DFT results

r2SCAN+U run on BiWO₂ (space group R3̄m, no. 166) finished: mean net atomic charge of Bi from Bader analysis = 0.64 e, mean net atomic charge of W from Bader analysis = 1.99 e, mean net atomic charge of O from Bader analysis = -1.32 e
r2SCAN+rVV10 run on tin(IV) fluoride (space group Cmmm, no. 65) finished: energy offset between the first and second valence bands = 0.10 eV